According to r2SCAN, beta-SnS has a maximum first-shell bond length around tin of 2.908 Å.